Calculated properties

When the BaY2NiO5 (100) surface (Immm, no. 71) (film 3.7 angstroms in thickness) is calculated with r2SCAN meta-GGA (remark: not the ground state), the surface energy per unit area is 1.15 J/m2.
We ran r2SCAN meta-GGA on the HfSn2GeO8 (100) surface (Cmmm, no. 65) (film 9.9 angstroms in thickness) and found that its conduction band minimum below the vacuum level is 5.54 eV.
When Cs2MgPbP2 (P-4m2) is calculated with WC, the average DOS within approximately ±0.4 eV of the Fermi level is 0.210 states/eV per atom.
When Zr-site Ti in ordered Hf0.5Zr0.5Ir2Zn (P4/mmm, no. 123) (substitution level 1/4) is calculated with SOGGA (remark: doubtful: it includes the strain energy of another functional's geometry), the energy of substitution is -0.18 eV.